Calculated properties

Ag2Au6Ga2Sb (Cm)
functional: DFT (r2SCAN)
remark: doubtful: it relaxed to a cell whose proportions differ from the given one's by over 8%
bulk modulus: 80 GPa

GeC3 (P-4m2)
functional: DFT (r2SCAN)
bulk modulus: 265 GPa